At the optB88-vdW level, a neutral rhodium vacancy (V_Rh) in RhCo2Al4 intermetallic [R-3m] (28-atom simulation cell, with respect to the elemental phases) (remark: doubtful: it includes the strain energy of another functional's geometry) shows a formation energy of 2.19 eV.
According to LDA, the (1 0 0) surface plane of RuIr4 intermetallic [I4/m] (15.1 Å thick film) has a DOS within ~0.2 eV of EF of 1.125 states/eV per atom.
At the HSE06 level, a (0001)-oriented film of ytterbium aluminum germanide (YbAl2Ge2) (film thickness ~14 Å) (remark: doubtful) shows a workfunction of 4.35 eV.
At the HSE06 level, BaAlP2O8 [P-3m1] shows a DOS within ~0.4 eV of EF of 0.431 states/eV per atom.
According to HSE06, Rb3TlLa2In2O8 [C2/m] has a mass per unit volume of 6.466 g cm⁻³, an avg. NN distance rNN of 2.440 angstrom, a lattice parameter a of 12.17 angstrom, a unit-cell parameter b of 7.135 angstrom, a cell length c of 7.619 angstrom and a β angle of the conventional unit cell of 121.7 degrees.
According to LDA, Ru2CoAl3 intermetallic [P4/mmm] has a DOS within ~0.2 eV of EF of 0.667 states/eV per atom.
According to r²SCAN, the (0 1 0) surface plane of vanadium carbide (V3C) [Pnma] (16.4 Å thick film) has an avg. NN distance rNN of 2.081 angstrom, a z_max − z_min of the slab's atomic positions of 15.32 angstrom and a separation of the closest pair of atoms of 1.972 angstrom.
According to HSE06, neutral silver on the zirconium site (Ag_Zr) (site 2 of 5) in Zr12AgAl3 intermetallic [P4/mmm] (32-atom supercell) has a DOS within ~0.4 eV of EF of 0.717 states/eV per atom.